crystal & case & theory & remark & log10(r$_{net}$ / s⁻¹) per site at 150 °C, competing reactions neglected & log10(r$_{net}$ / s⁻¹) per site at 250 °C, competing reactions neglected & log10(r$_{net}$ / s⁻¹) per site at 350 °C, competing reactions neglected \\
\hline
a-SiO$_{2}$ with a surface OH coverage of 4.1 per nm² & reaction O-H* + HfCl4 → O-HfCl3* + HCl at a full inhibitor layer of methanesulfonic acid (bound by MeSO3H + OH* → CH3SO3* + H2O; 3.4 per nm²), A = 1.45 nm², P = 10 Pa & transition-state theory on rev-vdW-DF2//r²SCAN+rVV10 & not checked against measurements; one patch of a glass that a learned potential made; the slab has a lower form; with estimated vibrations & -8.8 & -7.3 & -6.3 \\